YScN2 in I41/amd, (001) surface, 13.9 Å film by DFT-LDA -> work function 3.63 eV